DFT results

r2SCAN+rVV10 gives octafluorocyclobutane adsorbed on fluorinated rutile SnO2(110), with 4.7 terminal F and 4.7 bridging F per nm² (undissociated, 0.78 molecules/nm²) (remark: not checked against measurements; depends on the slab's thickness) an adsorption energy (negative if bound) of -0.51 eV. r2SCAN on PBEsol geometries gives Os on W's site at the ⟨100⟩ edge dislocation in W (space group Im-3m) (Burgers vector ⟨100⟩, line along ⟨011⟩, glide plane (011), one defect per 8.9 Å of line) (remark: this method missed its lab check) a binding energy to the dislocation (positive if they attract) of 1.59 eV. r2SCAN predicts that an O atom (bonded to 2 In and 1 Ga; 2.58 Å from the defect) at interstitial H (charge -1; as H on metal; nearest metals Ga at 1.7 Å, In at 2.3 Å, Ga at 2.9 Å, Ga at 3.2 Å and In at 3.3 Å) in a-In-Ga-O (cation ratio In:Ga = 3:1) (remark: not checked against measurements; a learned potential made the glass; usually not the lowest form at this charge; without the cell's charged background, about 0.2 eV higher per unit of positive charge; with the core hole its sign may differ) has an initial-state O 1s binding-energy shift (relative to its element's mean in the defect-free film) of -0.57 eV and an initial-state O 1s binding-energy shift (relative to the same atom without the defect) of -0.14 eV. HISS predicts that a Ga vacancy near the SiO2/GaN interface, polar faces (interface 2: N-polar GaN(000-1) against SiO2, site 1.2 Å into GaN with 4 N neighbours) (remark: one site in one model; a metastable level in HSE06; the defect moves or rebonds away from this site; includes a wider rearrangement of the stack; not converged with the cell's size; the same calculation in HSE06 missed its lab check) has a transition level above valence band of GaN (0/-1) of 2.83 eV and a transition level above valence band of GaN (0/-2) of 2.50 eV. transition-state theory on PBEsol with r2SCAN+rVV10's prefactor predicts that a single Ta adatom at an A step (with a square microfacet) of Re(0001) (remark: the same calculation in r2SCAN+rVV10 missed its lab check on barriers) has a rate per path of hopping along the step's foot (25 °C) of 69 s⁻¹, a rate per path of hopping along the step's foot (100 °C) of 9400 s⁻¹, a rate per path of hopping along the step's foot (250 °C) of 2.6e+06 s⁻¹ and a rate per path of hopping along the step's foot (400 °C) of 5.7e+07 s⁻¹. r2SCAN predicts that a complex of a Si vacancy defect and Ga replacing Si in 4H-SiC (space group P6_3mc, No. 186) (hh configuration (hexagonal Si site + hexagonal Si site), total magnetic moment 1 μB for q = 0 and 2 μB for q = -1, metastable configuration for q = -1) (remark: the same atoms are lower as another defect; may be a broken-symmetry spin state; the spin is unsure; the pair isn't bound at some charges; such values missed their lab check) has a relaxation energy (charge 0, from the geometry of charge -1) of 0.20 eV, a Huang Rhys factor (charge 0, from the geometry of charge -1) of 3.2, an effective phonon energy (charge 0, along the 0/-1 configuration coordinate) of 46 meV, a relaxation energy (charge -1, from the geometry of charge 0) of 0.23 eV, a Huang Rhys factor (charge -1, from the geometry of charge 0) of 3.6 and an effective phonon energy (charge -1, along the 0/-1 configuration coordinate) of 49 meV. r2SCAN with HSE06 band edges gives Ir replacing Sr in cubic SrTiO3 (growth conditions chosen to minimise the dopant's formation energy, chemical potentials of 0 eV (Ir) and -5.83 eV (Sr) referenced to the elements) (remark: an unsure finite-size correction; not checked against measurements) a formation energy with Fermi level at valence band top (charge +5) of -3.90 eV. HSE06 + transition-state theory with r2SCAN prefactors predicts that (O2)_i in a-InGaZnO4 (270 K/ps quench) (average over sites adjacent to voids) (remark: a learned potential made the glass; not checked against measurements; it may sooner change its charge at most sites; a lower hop is often missed; one hop doesn't show how mobile it is) has a log10 of the lowest-barrier hop's rate per second (charge 0, O2 moves to another place, at 100 °C) of -9.8, a log10 of the lowest-barrier hop's rate per second (charge 0, O2 moves to another place, at 250 °C) of -3.6 and a log10 of the lowest-barrier hop's rate per second (charge 0, O2 moves to another place, at 400 °C) of -0.1. ωB97M-V/C-PCM//B3LYP-D4 predicts that Si(GeH3)3–OH + H3O⁺(aq) (Si–O acid hydrolysis, SiGe cluster model) (1 M etchant, 3 more waters treated explicitly, associative channel) (remark: this method missed its lab check; the change with temperature is unreliable; probably too high, as the hydronium must stay beside the bond) has a log10 of the Eyring rate per bond in s⁻¹ (80 °C, 1 mol/L of etchant) of 0.5 and a log10 of the Eyring rate per bond in s⁻¹ (160 °C, 1 mol/L of etchant) of 1.0. DD-r2SCAN predicts that a complex of an interstitial Na atom and Ge replacing Si in low quartz (SiO2) (net spin moment: 0 μB for charge +1, 1 μB for charge 0, metastable defect configuration for charge +1) (remark: one charge is never the lowest (negative U); one vibration describes it poorly; from an extrapolated curve; such barriers missed their lab check, and real ones can be far lower) has a classical capture barrier from the configuration-coordinate curves (electron capture at charge +1) of 0.00 eV, a Marcus capture barrier (electron capture at charge +1) of 0.00 eV and a Marcus capture barrier (hole capture at charge 0) of 1.66 eV. r2SCAN+rVV10 predicts that Zn_5/TaC(100) (clean surface) (lowest total energy among the structures sampled, no cluster-surface reaction) (remark: this method missed its lab check; a larger cell may hold a lower, longer shape) has a binding energy per atom against isolated adatoms (positive if bound) of 0.60 eV, an energy to detach one atom as an isolated adatom of 0.65 eV, an energy per atom relative to the bulk metal of 0.38 eV, a binding energy per atom against free atoms (positive if bound) of 1.31 eV and an energy to split into adsorbed clusters of 3 and 2 atoms of 0.91 eV. rev-vdW-DF2 predicts that CoH(PF3)4 on Co/Si-terminated CoSi(100) with 2.6 preadsorbed N(CH3)2 per nm² (surface cell area 1.56 nm²) (remark: it may split as it lands) has a net Bader charge on the adsorbate of -0.08 e, a work function change on adsorption of 0.10 eV and a highest harmonic wavenumber of the adsorbate of 1994 cm-1. optB86b-vdW on r2SCAN geometries gives La replacing Ti in TiSi2 (space group Cmcm, No. 63) (remark: not checked against measurements) a solution energy (against bulk La and bulk Ti) of 3.05 eV. HSE06 predicts that Ge on Al's site next to Si on Al's site in alpha-Al2O3 (space group R-3c) (charge -1, spin 1/2, about C3 symmetry, nucleus: O with 1 Si at 1.77 Å and 2 Al at 1.81 to 1.84 Å, 2.77 Å from the atom with the most spin, mean of 3 alike) (remark: this charge is never the stable one) has a net p spin on the atom (in its PAW sphere) of 0.017 electrons. harmonic transition-state theory on rev-vdW-DF2 predicts that the decomposition of surface-bound Al(CH3)2Cl to surface-bound Al(CH3)2 and Cl on Al-terminated RuAl(100) bearing a Cp precoverage of 3.1 per nm² (surface cell area 1.61 nm²) (remark: this method missed its lab check on clean surfaces' barriers; the barrier may be far too high, as the top wasn't joined to the reactant; no saddle, as the path falls straight to the products; may be too fast, as any rise to the separated fragments isn't counted) has a log10 of the forward rate constant in s⁻¹ (200 °C) of 3.1, a log10 of the forward rate constant in s⁻¹ (300 °C) of 4.3 and a log10 of the forward rate constant in s⁻¹ (400 °C) of 5.1. r2SCAN molecular dynamics predicts that a recoiling Al atom in AlAs (space group F-43m) (bonded to 4 As, 144-atom cell at 0 K, kicked about 3° off [110], 38° from pointing at a bonded neighbour, on a line that passes 0.2 Å from the Al atom 4.0 Å ahead, one trajectory after a recoil of 11.9 eV) has a number of vacant Al sites left of 1, a number of vacant As sites left of 0.00, a number of atoms left out of place (interstitial, shifted or on another element's site) of 1, a number of atoms that took a like atom's site of 0.00 and a final distance of the struck atom from its site of 4.8 Å.